First-principles data

[PBEsol] Pt2Mo-type Ni2V (001) surface, 11.3 Å slab: surface energy σ = 3.08 J/m²
[PET-OMAD-S (machine-learned potential)] NaBi (P4/mmm), (110) surface, 7.2 Å film: surface energy σ = 0.43 J/m²
[PBE] orthorhombic NiTiGe (001) surface (Pnma), 10.5 Å slab: surface energy σ = 2.32 J/m²
[PET-OMat-S (machine-learned potential)] tetragonal Au2Mn (001) surface (I4/mmm), 17.4 Å slab: surface energy σ = 1.17 J/m²
[SCAN] monoclinic Al6P2As3Sb (010) surface (Cm), 12.1 Å slab (remark: doubtful: it includes the strain energy of another functional's geometry): surface energy σ = 0.80 J/m²
[PBE] γ′-Co3Ti (111) surface, 6.1 Å slab (remark: doubtful: it includes the strain energy of another functional's geometry): surface energy σ = 2.28 J/m²
[r2SCAN] Cu3Au-type Pt3Sc (111) surface, 9.2 Å slab (remark: doubtful: it includes the strain energy of another functional's geometry): surface energy σ = 1.97 J/m²
[PBEsol] orthorhombic ZrO2 (100) surface (Pca21), 10.5 Å slab (remark: doubtful: a label or description may not fit the structure that was computed): surface energy σ = 1.41 J/m² [observed: ZrO2 (amorphous): mean surface energy 0.5 J/m² (surface in air, drop solution calorimetry)]